Computed values

Formula & Case & Functional & Remark & Asymptotic reaction energy (separated reactants to separated products) [eV] \\
\hline
near-interface Si dangling bond (back bonds: 2 Si, 1 O) in Al$_2$O$_3$ on Si(001) & 0.6 Å into the Si from interface 2, the lower (001) face of Si against Al2O3, total charge 0, reaction: Si• + H2 → Si-H + H & HISS & one path at one site in one model; the same calculation in HSE06 missed its lab check & 0.95 \\
a Si dangling bond (backed by three O) near the interface of nitrided SiO2 on Si0.75Ge0.25(110) strained to Si & 6.1 Å into the amorphous SiO2 from interface 1, total charge 0, reaction: Si• + HF → Si-F + H & LC-ωPBE & one path at one site in one model; not checked against measurements & -1.05 \\
SiO2 on Si(001) (model 2) & Si dangling bond (backed by three Si, a centre of the Pb family) near the interface, 1.1 Å into the Si from interface 1, total charge 0, reaction: Si• + H2 → Si-H + H & HSE & one path at one site in one model; this method missed its lab check & 1.19 \\
near-interface Si dangling bond (back bonds: 2 Si, 1 O) in HfSiO$_4$ on Si(001) & 0.7 Å into the Si from interface 1, the upper (001) face of Si against HfSiO4, total charge 0, reaction: Si• + HCl → Si-Cl + H & LC-ωPBE & one path at one site in one model; not checked against measurements & 0.50 \\
N dangling bond (backed by two Si) near the interface of Si3N4 on GaN(1-100) & 3.4 Å into the amorphous Si3N4 from interface 2, total charge 0, reaction: N• + H2 → N-H + H & RPBE & one path at one site in one model; not checked against measurements & 0.12 \\
a Ga dangling bond (backed by three N) near the interface of Si3N4 on the polar faces of Al0.25Ga0.75N & 0.6 Å into the Al0.25Ga0.75N from interface 1, the metal face, (0001), of Al0.25Ga0.75N against Si3N4, total charge 0, reaction: Ga• + H2 → Ga-H + H & r²SCAN & one path at one site in one model; an end point may not be fully relaxed; not checked against measurements & 1.13 \\
C adatom dangling bond above a second-layer C, backed by three Si, near the SiO$_2$/4H-SiC interface on the polar faces & 0.5 Å into the amorphous SiO2 from interface 1, the Si face, (0001), of 4H-SiC against SiO2, total charge 0, reaction: C• + HF → C-F + H & HSE & one path at one site in one model; an end point may not be fully relaxed; not checked against measurements & 1.19 \\